Simulation summary

magnesium phosphide (No. 164) / PET-OMAD-S (machine-learned potential) (remark: without LO-TO splitting) / ω_max(Γ): 336 1/cm